Calculated properties

formula  symmetry  system  theory  remark  result  lab value
Cu2ZnGeTe2S2  C2  -  Boltzmann equation in r2SCAN+rVV10  -  ratio of coherence conductivity κc to total lattice thermal conductivity κL at 300 K (BTE with the r2SCAN functional) 1.18 %; ratio of largest to smallest principal lattice thermal conductivity at 300 K from the phonon Boltzmann equation at the r²SCAN level 1.04; lowest principal lattice thermal conductivity at 300 K from the phonon Boltzmann equation with r2SCAN force constants 6.51 W m-1 K-1; mode-averaged phonon linewidth normalized by frequency at 300 K in r2SCAN with van der Waals corrections 1.8 %; direction-averaged lattice contribution to the thermal conductivity at 300 K from Boltzmann transport theory at the r2SCAN level 6.68 W m-1 K-1  -
(100) orthorhombic LiCuZrTe₃ surface  Pnma  -  DFT-r2SCAN  -  γ_surf 0.1 J/m^2  -
SrTa2O6  Pbcn  -  DFT-HSE06  -  calculated minimum vertical gap between the valence and conduction bands 6.06 eV; calculated E_gap with SO coupling 6.02 eV; ρ 7.45 g/cm3; formation energy ΔEcp relative to the most competing phases 39 meV atom⁻¹  SrTa2O6 (orthorhombic, Pnma): band gap 4.4 eV; SrTa2O6 (phase not stated): band gap 4.4 eV (powder)
monoclinic In₃AsSe₃  Cm  -  DFT-HSE06  -  calculated minimum vertical gap between the valence and conduction bands 0.93 eV  -
rhombohedral MgZr(BO₃)₂  R3̄  -  Boltzmann equation in the hybrid HSE06  -  proportion of lattice thermal conductivity due to interband phonon tunnelling at 300 K (Boltzmann transport, HSE06) 3.47 %; lattice thermal conductivity anisotropy ratio κ_max/κ_min at 300 K (BTE, HSE06) 1.36; smallest eigenvalue of κ_lat (HSE06, phonon BTE, T = 300 K) 7.00 W m-1 K-1; HSE06 mean relative line width of the phonon modes at 300 K from the Peierls-Boltzmann equation 1.30 %; direction-averaged lattice thermal conductivity κ_lat at 300 K from the HSE06 phonon BTE 8.70 W m-1 K-1; average lattice thermal conductivity at 300 K for a grain size of 20 nm (HSE06) 3.95 W m-1 K-1  -
ottemannite Sn2S3  Pnma  -  r2SCAN with the gap of HSE06, with independent particles  -  largest principal value of the long-wavelength refractive index n∞ 3.14; oscillator energy in the single-oscillator model of refractive index dispersion 3.8 eV  -
cubic PaZrTc₂  Fm3̄m  -  DFT-r2SCAN  -  ratio of the second-largest to the largest principal plasma energy 1; solar absorptivity of a planar surface 40 %; visible light transmittance of a film 200 nm thick 0.00 %; localized surface plasmon resonance quality factor −ε1/ε2 at 555 nm 0.00; reflectance R at λ = 555 nm 61 %; polarization-dependent reflectance difference (555 nm) 0 points  -
hexagonal Ti₃Se₄  P6₃/m  -  DFT-r2SCAN  -  largest site-resolved magnetic moment 0.60 Bohr magnetons; saturation magnetic polarisation Js 0.00 T; abs(P(EF)) 9 %; energy of the lowest non-ferromagnetic order relative to the ferromagnetic state -4 meV per magnetic atom  -
rhombohedral Ca₂AsI  R3̄m  -  strained cells' stresses (r2SCAN)  -  longitudinal elastic modulus (AMSET input) 62 GPa  -
orthorhombic Cs₂Pd₃S₄  Fmmm  -  r2SCAN+rVV10  -  magnetic moment per atom 0.0 μ_B/atom  -
rhombohedral In₃Se₄  R3̄m  -  DFT-PBEsol  -  Allen–Dynes logarithmic average frequency 9.0 meV; London penetration depth λL in the clean limit 70 nm; coherence length ξ of the defect-free superconductor 2405 nm; λep⟨(ħω)²⟩ 56 meV²  -
4H-zinc sulphide  -  -  r2SCAN+rVV10  -  calculated band gap 2.7 eV  band gap 3.85 eV (4H)
tetragonal MgCdSi₂P₄  I4̄  temperature: 300, grain: 50, mass of: Cd, mass: 24.3  Boltzmann equation in r2SCAN+rVV10, with Cd's mass set to 24.3  -  r2SCAN Boltzmann-transport lattice thermal conductivity κ_lat at 300 K, averaged over x, y and z, with the mass of one element artificially changed 25.88 W m-1 K-1; r2SCAN Boltzmann-transport lattice thermal conductivity κl along the best-conducting direction at 300 K after mass substitution on one element 26.12 W m-1 K-1; lowest directional κL at 300 K (r2SCAN, phonon BTE, mass of one element altered) 25.76 W m-1 K-1; lattice thermal conductivity anisotropy κ_max/κ_min at 300 K with one element's mass changed (BTE, r2SCAN) 1.01; orientationally averaged lattice thermal conductivity κl at 300 K with monoisotopic elements and mass substitution on one species (Peierls–Boltzmann equation, r2SCAN) 26.30 W m-1 K-1; mean phonon Γ/ω at 300 K (r2SCAN BTE, atomic mass of one species altered) 0.60 %  -
MgTi2O2(PO4)2  P21/c  -  r2SCAN0  without LO-TO splitting  highest optical phonon frequency at Γ 1206 cm-1  -
rhombohedral YCr(BO₃)₂  R3̄  -  the spin-polarised Bethe-Salpeter equation (on G0W0's levels from HSE06)  -  lowest d-d exciton energy (BSE) 1.95 eV  -
tetragonal MgGa₂GeN₄  I4̄2m  -  DFT-r2SCAN  -  lattice thermal conductivity along the a axis at 300 K from the Boltzmann transport equation with r2SCAN 89.17 W m-1 K-1; b-axis κl at T = 300 K obtained by solving the BTE with the r²SCAN functional 89.17 W m-1 K-1; c-axis κ_lat at 300 K from first-principles Boltzmann transport (r²SCAN) 89.51 W m-1 K-1; mean free path above which phonons carry half of the heat at 300 K (Boltzmann transport, r²SCAN) 315.8 nm; isotope-pure κph at T = 300 K, averaged over directions (BTE, r2SCAN) 97.14 W m-1 K-1; four-phonon (4ph) share of scattering among the phonons responsible for heat transport at 300 K from the Peierls–Boltzmann equation in r2SCAN 2.2 %  -